{"formula": "wurtzite Al0.67Sc0.33N(0001) capacitor with short-circuited Mo(110) electrodes", "case": "8 cation planes thick, ordered alloy with zigzag chains of the rarer cation, bcc Mo strained to fit the film, abrupt single-domain model, with Al in place of all the outermost cations at its top interface, polarized toward the top interface", "xc": "TASK on r2SCAN+rVV10 geometries", "remark": "not checked against measurements", "Δ(E_CBM − E_F) at the top interface relative to the stoichiometric termination [eV]": -0.06}
{"formula": "gaseous CoCp(NMe3)⁺", "case": "quartet, cation of: (cyclopentadienyl)(trimethylamine)cobalt", "xc": "ωB97X-D3(BJ)", "center-to-ligand d_min(Co–C) [Å]": 2.128, "longest center-to-ligand Co–C distance [Å]": 2.259, "distance between Co and N [Å]": 2.010, "Cg–Co–N angle (Cg = Cp ring centroid) [°]": 146}
{"formula": "hydrogen interstitial (H_i) in amorphous In2O3", "case": "E_F − E_CBM = 0, Δμ = 0 with respect to ½H2", "xc": "DFT (r2SCAN)", "remark": "a learned potential made the glass; the activation energy is too high, to judge by measurements", "SD over samples of E_f,min + E_m,LR, q = +1 [eV]": 0.08}
{"formula": "[PbBr(H2O)4]⁺ in aqueous solution", "case": "roughly square pyramidal, singlet", "xc": "ωB97M-V/SMD//B3LYP-D4 with no outer waters", "Wiberg bond order of the Pb–Br bond": 0.57, "minimum lead–water Wiberg bond index": 0.16, "largest Pb–O(water) Wiberg bond index": 0.24}
{"formula": "gaseous SiCl3(Me-amd)", "case": "name: trichloro(N,N'-dimethylacetamidinato)silane", "xc": "binary-encounter-Bethe (BEB) theory on G0W0 levels//ωB97X-D3(BJ)", "remark": "this method missed its lab check", "peak electron-impact TICS [Å²]": 28.4}
{"formula": "intermediate of the gas-phase ligand exchange ScCp2Cl + Zn(C2H5)2 → Sc(C2H5)Cp2 + Zn(C2H5)Cl", "case": "S = 0, old bonds retained and new bonds formed, not on the reaction path", "xc": "PBE0-D3(BJ)//ωB97X-D3(BJ)", "remark": "not checked against measurements", "enthalpy change from the free reactants at 298 K [kJ/mol]": -73.8}
{"formula": "β-ZrF4(-111)", "case": "reaction ZrH* + F* + SiH4(g) → ZrH2* + SiH3F(g) at a top Zr atom (originally bonded to 6 F), 1.80 nm² cell", "xc": "ωB97M-V//r2SCAN+rVV10", "remark": "not checked against measurements", "ligand uptake energy (negative = exothermic) [eV]": 1.04}
{"formula": "hydroxylated monoclinic ZrO2 (-111) facet with 4.5 μ-OH groups per nm²", "case": "surface Zr atom (bonded to 6 O, and to N of the adsorbate; 1.6 Å below the adsorbate-free surface's top heavy atom) beside intact adsorbed NH3, adsorbed at an areal density of 0.75/nm²", "xc": "HSE06 ΔSCF on r2SCAN+rVV10 geometries", "remark": "its lab check passed, but had no case like this; a bond of the surface opens; less sure for a transition metal in a compound", "zirconium 3d5/2 core-electron binding energy shift (ΔCEBE) from the same level in the substrate [eV]": -0.35}
{"formula": "monoclinic HfO2", "case": "Y–Lu complex (Y_Hf–Lu_Hf), charge -1, spin 1/2, about C1 symmetry, nucleus: Y with 7 O at 2.17 to 2.34 Å, part of the defect, 2.34 Å from the atom with the most spin", "xc": "hybrid DFT (HSE06)", "remark": "this charge is never the stable one", "net spin within the atom's Voronoi cell [electrons]": -0.005, "site-projected net spin of s character (PAW sphere) [electrons]": -0.001, "p-orbital spin population in the atom's PAW sphere [electrons]": -0.004, "d contribution to the site's PAW-sphere spin magnetisation [electrons]": -0.007}
{"formula": "SiO2(101) (α-cristobalite, single SiOH: 4.9 nm⁻²)", "case": "Si atom (in C4H13N2O3Si; bonded to O and 2 N, and to O of the surface) of the adsorbed product of the step O-SiH(NMe2)2* + O3 → O-Si(NMe2)2(OOOH)* (earlier: SiH(NMe2)3 binds at O-H and loses NMe2 as HNMe2), adsorbed at an areal density of 0.61/nm²", "xc": "r2SCAN+rVV10", "remark": "the product may have lower forms", "internuclear distance of the silicon-oxygen bond [Å]": 1.67, "distance from Si to its nearest bonded N neighbour [Å]": 1.68, "longest Si–N bond length [Å]": 1.73, "Si–O bond length to the surface [Å]": 1.63, "vertical offset Δz from the highest non-H atom of the pre-adsorption surface [Å]": 1.6}
{"formula": "3C-SiC", "sg": "F-43m", "case": "Rh on Si's site, net spin 0 μB at charge +1 and 1 μB at charge 0", "xc": "HISS", "remark": "such values missed their lab check", "emission FWHM at 0 K for hole capture in charge state 0 [eV]": 0.37}
{"formula": "extra O atom at an interstitial site near the amorphous Al2O3/amorphous InGaZn4O7 interface", "case": "5.1 Å from interface 1 in a-Al2O3, bonded to 3 Al for q = 0 and to 3 Al for q = -2", "xc": "HISS", "remark": "one site in one model; the defect moves or rebonds away from this site; not converged with the cell's size; the same calculation in HSE06 missed its lab check", "(-1/-2) charge transition level above the a-InGaZn4O7 VBM [eV]": 2.36}
{"formula": "NH2NH(ads) on Ir(211) (1.6 CH3C5H4/nm² preadsorbed)", "case": "1.82 nm² of surface per periodic cell", "xc": "rev-vdW-DF2", "remark": "this method missed its lab check on clean surfaces", "formation energy ΔE_f with respect to gaseous NH3 and H2 [eV]": 0.34}
{"formula": "beta-Ga2O3", "sg": "C2/m", "case": "P on O's site, on the O site with 3 Ga neighbours at a mean 1.91 Å, net spin 1 μB at charge 0 and 0 μB at charge -1", "xc": "HSE06 + one-dimensional multiphonon theory", "remark": "one charge is never the lowest (negative U); the host also self-traps holes; from an extrapolated curve; other routes probably dominate; such values missed their lab check badly, and real capture can be far faster", "direct non-radiative multiphonon capture cross-section for holes at 300 K, defect initially in charge state -1 [cm²]": 1.6e-20, "direct non-radiative multiphonon capture cross-section for holes at 150 K, defect initially in charge state -1 [cm²]": 2e-21, "direct non-radiative multiphonon capture cross-section for holes at 450 K, defect initially in charge state -1 [cm²]": 1.6e-19, "direct multiphonon hole capture coefficient at 300 K for the defect in charge state -1 [cm³/s]": 9.7e-14, "E_a of the hole-capture cross-section σ_p(T) around 300 K (initial charge state q = -1) [eV]": 0.13}
{"formula": "amorphous indium-gallium oxide (1:5 In:Ga)", "case": "O atom (neighbours Ga at 1.87 Å (which has 4 O), Ga at 1.89 Å (5 O), Ga at 1.99 Å (5 O)), defect-free, melt-quenched sample 5", "xc": "r2SCAN ΔSCF", "remark": "not checked against measurements; a learned potential made the glass", "O 1s core-level shift (CLS) from the mean O binding energy in the pristine film [eV]": -0.11}
{"formula": "gallium dangling bond back-bonded to three nitrogen atoms near the interface of SiO2 on polar Al0.25Ga0.75N faces", "case": "0.6 Å into the Al0.25Ga0.75N from interface 1, the metal face, (0001), of Al0.25Ga0.75N against SiO2, total charge 0, reaction: Ga-H + H′2 → Ga-H′ + HH′", "xc": "r2SCAN+rVV10 + transition-state theory with a kT/h prefactor", "remark": "one path at one site in one model; more than one step, with one saddle converged; not checked against measurements", "base-10 logarithm of the zero-point-corrected forward rate in s⁻¹ at 125 °C": 6.5, "base-10 logarithm of the zero-point-corrected forward rate in s⁻¹ at 400 °C": 9.4, "log10 of the ZPE-corrected reverse rate constant in s⁻¹ at 125 °C": 6.5, "log10 of the ZPE-corrected reverse rate constant in s⁻¹ at 400 °C": 9.4}